DFT results

Task: estimate the optB88-vdW on rev-vdW-DF2 geometries result for an ordered monolayer of the thiol C12H26S (R-SH → RS* + ½ H2, R = dodecyl) on bare CoSi2(111), ending in a Si-Co-Si trilayer (areal density 3.28 nm⁻², 2-molecule supercell) (remark: not checked against measurements).
Answer: reaction energy per molecule (from the uncoated surface and the gas, negative if favourable) -2.60 eV

Q: What does BEEF-vdW on rev-vdW-DF2 geometries give for an ordered monolayer of the aminosilane C6H17NSi (O-H* + R-SiMe2(NMe2) → O-SiMe2R* + HNMe2, R = ethyl) on OH-terminated 4H-SiC(0001), one OH per outermost Si atom (areal density 2.44 nm⁻², 1-molecule supercell) (remark: not checked against measurements; on the hexagonally stacked one of this polytype's two terraces)?
A: The reaction energy per molecule (from the uncoated surface and the gas, negative if favourable) is 0.05 eV.

Task: estimate the rev-vdW-DF2 result for an ordered monolayer of the carboxylic acid C11H5F17O2 (R-COOH → RCOO* + ½ H2, R = 1H,1H,2H,2H-perfluorodecyl) on pristine (0001) facet of Ti (areal density 3.37 nm⁻², 1-molecule supercell) (remark: not checked against measurements; r2SCAN+rVV10's magnetism here may be an artefact; a carboxylate has bent over, and binds through its carbon too; without spin, though the layer may be magnetic).
Answer: reaction energy per molecule (from the uncoated surface and the gas, negative if favourable) -5.61 eV and reaction energy per area (from the uncoated surface and the gas, negative if favourable) -18.9 eV/nm²

Task: estimate the r²SCAN+rVV10 on rev-vdW-DF2 geometries result for an ordered monolayer of the alkyne C14H26 (R-C≡CH → RCC* + ½ H2, R = dodecyl) on bare Ta(110) (3.72 molecules per nm², 2 per cell) (remark: not checked against measurements).
Answer: reaction energy per molecule (from the uncoated surface and the gas, negative if favourable) -5.39 eV and work function of the uncoated surface 5.01 eV